r2SCAN run on m-ZrO2, fluorine–germanium defect pair (F_i–Ge_Zr), charge -1, on the O site with 3 Zr at 2.05 to 2.16 Å, atom: F with 3 Zr at 2.17 to 2.45 Å, 7 O at 2.39 to 2.77 Å and 1 Ge at 2.71 Å, part of the defect finished: ground-state partial charge on fluorine from Bader analysis = -0.80 e
r2SCAN run on heavily doped InGaZnO4 (R3m) in which 1.4×10²¹ hafnium atoms per cm³ replace 11.1% of the gallium atoms, Ga and Zn on separate crystal planes, periodically arranged neutral dopants, cell fixed to the undoped r2SCAN one, spin-orbit interaction omitted (remark: the same calculation in HSE06 missed its lab check) finished: BM shift (undoped host, RBA, same electron density n) = 1.350 eV, optical effective mass of the undoped host in the rigid-band approximation at the same electron concentration = 0.467 mₑ, unscreened ħω_p (undoped host, rigid bands, same electron concentration) = 2.01 eV
a collision-limit estimate on ωB97M-V//PBE0-D3(BJ) run on the gas-phase reaction TaF5(AsH3) → TaF5 + AsH3 (remark: not checked against measurements) finished: log10 of an upper bound on the high-pressure rate constant in s⁻¹ at 200 °C = 12.8
optB88-vdW//rev-vdW-DF2 run on the reaction SiH2SiH2* → 2 SiH2* on Si-terminated NiSi2(111) (remark: not checked against measurements) finished: ΔE_rxn (species adsorbed separately) = 0.50 eV
HSE06 (relaxed in HSE06) run on one extra H2O molecule (intact or dissociated into two OH groups) in amorphous In-Ga-Zn-O (In:Ga:Zn = 2:1:1), at a site beside a void where it rests at charge 0 as two hydroxyls, with O bonded to Zn at 1.97 Å, Zn at 2.04 Å, Ga at 2.08 Å, and O bonded to Zn at 2.01 Å, In at 2.23 Å, In at 2.35 Å (remark: a learned potential made the glass; not checked against measurements, and a related check on crystals missed; one site in one model; includes a lasting rearrangement of the glass) finished: E(2 OH) − E(intact molecule) = -1.08 eV
r2SCAN+rVV10 run on disordered RuO2/Ru(0001) with 3.8 OH nm⁻², a stand-in for ruthenium's native oxide, reaction BuPO3H2 → O2P(OH)Bu* + H* (by O-H scission; BuPO3H2 = butylphosphonic acid), surface cell area 1.57 nm² (remark: not checked against measurements; one patch of a glass that a learned potential made) finished: ΔE, separated reactants → adsorbed products = -2.13 eV
RPBE-D3(0) on r2SCAN+rVV10 geometries run on one Ne atom on free-standing graphene with a six-atom hole (one ring) whose 6 rim atoms are replaced by O (remark: r2SCAN+rVV10 missed its lab check on the few such cases measured) finished: physical adsorption energy (negative = energetically favorable) = -0.045 eV
ωB97M-V/SMD//B3LYP-D4 with no outer waters run on formation of [As(C4H3O6)(OH)3]⁻ and H2O from [AsO2(OH)2]⁻ and C4H6O6 in aqueous media, ligand, in any protonation state: L-tartrate (remark: not checked against measurements, and ωB97M-V/SMD's mean absolute error on binding constants is 8.1 log units) finished: decimal logarithm of the equilibrium constant K at 25 °C = 4.6, standard reaction free energy ΔG° at 25 °C = -26.0 kJ mol⁻¹